{"formula": "amorphous Si3N4 with 4.3 NH2 and 4.3 NH per nm²", "case": "reaction NH2* + H2S → SH* + NH3 (surface group's replacement), 1.16 nm² cell", "xc": "r2SCAN+rVV10", "remark": "one patch of a glass that a learned potential made; so low a frequency is only rough", "saddle-point imaginary-mode frequency (lower bound) [1/cm]": 140}